First-principles data

| crystal | symmetry | case | method | remark | strain normal to the (0001) plane [%] |
|---|---|---|---|---|---|
| NiAs-type BaO | - | -0.5% biaxial strain in the (0001) plane | PBE | - | 0.187 |
| ordered CuAl0.25Ga0.75O2 | P-3m1 | +1.2% biaxial strain in the (0001) plane | PBE | - | -0.466 |
| MgZn2O3 | R3 | +1.6% biaxial strain in the (0001) plane | PBEsol | - | -1.852 |
| Mo3VS4Se4 | P3m1 | +0.5% biaxial strain in the (0001) plane | PBE+D3(BJ) | - | -0.190 |
| wurtzite GaP | - | -0.75% biaxial strain in the (0001) plane | PBE | - | 0.262 |
| Ti2Pt3Se10 | P-3m1 | +1.2% biaxial strain in the (0001) plane | PBE+D3(BJ) | - | -1.299 |
| ZrHf2S4Se2 | P3m1 | -0.5% biaxial strain in the (0001) plane | PBE+D3(BJ) | - | 0.199 |
| ZrSiC2 | P3m1 | -1% biaxial strain in the (0001) plane | PBEsol | - | 0.626 |
| Pd6GeSi2 | P-6 | -3% biaxial strain in the (0001) plane | PBE | - | 4.849 |
| AuAg3In | R3m | -1.5% biaxial strain in the (0001) plane | PBEsol | - | 1.379 |
| WPb2 | P6222 | -2% biaxial strain in the (0001) plane | PBEsol | - | 1.735 |
| hexagonal WSi2 | P6222 | -3% biaxial strain in the (0001) plane | PBE | - | 2.240 |
| Ni7Al2Ga2 | P-6m2 | -3% biaxial strain in the (0001) plane | PBE | - | 1.652 |
| ordered Sn0.875Si0.125 | P3m1 | +0.75% biaxial strain in the (0001) plane | r2SCAN | - | -0.317 |
| Ge2SbGaTe5 | P3m1 | +1.5% biaxial strain in the (0001) plane | rev-vdW-DF2 | - | -1.878 |
| hexagonal CsMgCl3 | - | -1.5% biaxial strain in the (0001) plane | PBE | - | 0.244 |
| WSSe | P3m1 | +1.6% biaxial strain in the (0001) plane | PBE+D3(BJ) | - | -0.544 |
| Fe5Si3 | P63/mcm | -1.2% biaxial strain in the (0001) plane | PBEsol | - | 0.704 |
| Y2Sc5N7 | R-3m | +2% biaxial strain in the (0001) plane | LDA | - | -1.016 |
| Cu6In3Al2GaO12 | P-31m | -1% biaxial strain in the (0001) plane | PBE | doubtful | 0.487 |
| W4S7Se | P3m1 | +0.8% biaxial strain in the (0001) plane | PBE+D3(BJ) | - | -0.257 |
| LaAlH6 | R-3m | +1% biaxial strain in the (0001) plane | PBEsol | - | -0.135 |
| breithauptite (NiSb) | - | -2% biaxial strain in the (0001) plane | r2SCAN | - | 1.780 |
| SiC | P3m1 | -1.5% biaxial strain in the (0001) plane | PBE | - | 0.294 |
| ordered Cd0.4Zn0.6S | R3m | +1.2% biaxial strain in the (0001) plane | PBEsol | - | -0.877 |
| wurtzite AlSb | P63mc | -2.4% biaxial strain in the (0001) plane | PBE | - | 1.130 |
| ordered ZnS0.5Se0.5 | P3m1 | -1.5% biaxial strain in the (0001) plane | PBE | - | 0.858 |
| ordered Mg0.4Zn0.6O | R3m | +1.6% biaxial strain in the (0001) plane | PBEsol | - | -1.290 |
| W2MoS6 | P3m1 | +1.5% biaxial strain in the (0001) plane | r2SCAN+D3(BJ) | - | -0.768 |
| Pb3Se2Te | P-3m1 | +1.5% biaxial strain in the (0001) plane | PBEsol | - | -1.648 |
| Sn3Se2Te | P-3m1 | -0.75% biaxial strain in the (0001) plane | PBEsol | - | 0.835 |
| ordered SnSe0.2Te0.8 | R-3m | +0.5% biaxial strain in the (0001) plane | PBEsol | - | -0.512 |